DFT results

Within PBE+D3(BJ), B1 KF ([001] axis strained uniaxially by -2%) is found to have a CBM effective mass of 0.54 m_e. In the lab, unstrained TiO2 (anatase, I41/amd) shows an electron mass of 1 m_e (approximate). columbite TiO2 ([010] axis strained uniaxially by -3%) was studied in r²SCAN (remark: doubtful), where its CBM effective mass equals 2.03 m_e. Within GGA-PBE, a sheet of LaLuGeI2 (remark: doubtful: the gap is so narrow that the bands may be inverted) is found to have a CBM effective mass of 0.22 m_e. Within PBE+D3(BJ), WMo3S8 (space group Pmm2) (ε_biax = -1.6% in the (010) plane) (remark: doubtful) is found to have a CBM effective mass of 0.66 m_e. YAgCs2Cl6 (space group Fm-3m) ([001] axis strained uniaxially by +1.5%) was studied in GGA-PBEsol, where its CBM effective mass equals 0.37 m_e. Within GGA-PBE, ZnMg2O3 (space group P-3m1) is found to have a CBM effective mass of 0.30 m_e. Experimentally, AgBr (Fm-3m) has an electron mass of 0.288 m_e (rocksalt, polaron mass, cyclotron resonance). B1 AgBr was studied in r2SCAN+D3(BJ), where its CBM effective mass equals 0.22 m_e. Within GGA-PBEsol, GaAl2P3 (space group C222) (-1% biaxial strain in the (010) plane) (remark: doubtful) is found to have a CBM effective mass of 0.34 m_e. Zn3HgCdTe5 (space group Cm) was studied in PBE+D4, where its CBM effective mass equals 0.05 m_e. HfWO5 (space group Pmm2) was studied in TPSS (remark: doubtful: the gap is so narrow that the bands may be inverted), where its CBM effective mass equals 1.07 m_e. HfPtS4 (space group P2/m) was studied in PBE+D3(BJ), where its CBM effective mass equals 0.44 m_e. Zr3Hf2O10 (space group R-3m) (ε_biax = +1% in the (0001) plane) was studied in RPBE, where its CBM effective mass equals 0.90 m_e. Within GGA-PBE, TiHfO4 (space group Pmmm) (sheared by +4.5% between the [100] and [010] axes) (remark: doubtful) is found to have a CBM effective mass of 1.02 m_e. AgLaO2 (space group R-3m) was studied in GGA-PBE, where its CBM effective mass equals 0.66 m_e. GeSiO4 (space group P21) (+1% biaxial strain in the (001) plane) was studied in LDA, where its CBM effective mass equals 0.54 m_e. Within LAK, Ga3AlP4 (space group R3m) is found to have a CBM effective mass of 0.35 m_e.